RPBE-D3//r²SCAN+rVV10 run on iPrOH adsorbed on hydroxylated monoclinic HfO2(001), with 7.6 bridging OH per nm², coverage 0.95 per nm², intact (remark: not checked against measurements) finished: adsorption energy (negative if bound) = -1.01 eV
RPBE//rev-vdW-DF2 run on Cu(hfac)2 adsorbed on Al/Cu-terminated η2-CuAl(001) (axes b < c < a), hfac: hexafluoroacetylacetonate (remark: the same calculation in rev-vdW-DF2 missed its lab check) finished: adsorption energy (negative if bound) = -2.63 eV, formation energy (against Cu(s), H2O(g), CH4(g), HF(g) and H2(g)) = 21.02 eV
r²SCAN+rVV10//rev-vdW-DF2 run on AlI₃ at Al-terminated TiAl(110) (γ phase) precovered by 8.8 Cl per nm², 1.37 nm² cell (remark: the same calculation in rev-vdW-DF2 missed its lab check on clean surfaces; the surface itself rearranges; the layer rearranges into a higher form than its reference, and a lower one may exist; the layer has a lower arrangement that the search missed; the search may have missed a lower arrangement of the layer; may include a further rebuilding of the surface; the layer is metastable; the slab's lower magnetic state isn't used) finished: adsorption energy (negative if bound) = -1.53 eV
RPBE//rev-vdW-DF2 run on Al(CH₃)₃ on Al-precovered Ru(101̄5) (5.9 Al/nm²), 1.35 nm² cell (remark: the same calculation in rev-vdW-DF2 missed its lab check on clean surfaces; an adsorbed state may be short-lived; it may split as it lands) finished: adsorption energy (negative if bound) = -0.57 eV
rev-vdW-DF2 run on SiCl₄ adsorbed on Si-terminated Mo₃Si(110) precovered with 4.4 Cl per nm², 1.35 nm² cell (remark: this method missed its lab check on clean surfaces) finished: adsorption energy (negative if bound) = -0.51 eV
optB88-vdW//rev-vdW-DF2 run on SiH4 adsorbed on Ni/Si-terminated NiSi(111) precovered with 1.9 Me-amd per nm², 1.54 nm² cell, Me-amd: N,N'-dimethylacetamidinate (remark: the same calculation in rev-vdW-DF2 missed its lab check on clean surfaces; an adsorbed state may be short-lived; the search may have missed a lower arrangement of the layer) finished: adsorption energy (negative if bound) = -0.37 eV
RPBE//rev-vdW-DF2 run on SiH4 adsorbed on Si-terminated tetragonal MoSi2(112) precovered with 16.9 F per nm², 1.24 nm² cell (remark: the same calculation in rev-vdW-DF2 missed its lab check on clean surfaces; the surface itself rearranges; the layer has a lower arrangement that the search missed; may include a further rebuilding of the surface) finished: adsorption energy (negative if bound) = 0.13 eV, change in adsorption energy from the clean surface (positive if weaker) = 0.02 eV
r²SCAN+rVV10 run on EtOH adsorbed on fluorinated bixbyite Y2O3(111), with 9.3 F per nm², coverage 0.52 per nm², intact (remark: not checked against measurements; one of several forms of this termination) finished: adsorption energy (negative if bound) = -1.05 eV